Computed values

Crystal & Symmetry & System & Method & Static dielectric constant \\
\hline
Cs2TiF6 & P-3m1 & -0.75% biaxial strain in the (0001) plane & DFT (PBEsol) & 8.3 \\